First-principles data

crystal & symmetry & case & theory & strain energy E_s [meV/atom] & mean biaxial stress (tension positive) [GPa] \\
\hline
monoclinic Al2GaInP2Sb2 & No. 3 & +2.4% biaxial (001) strain at constant perpendicular cell length & r²SCAN & 12.86 & 3.148 \\
dreyerite (BiO4V) & - & (001) plane strained biaxially by -0.8% & LDA & 1.173 & -1.700 \\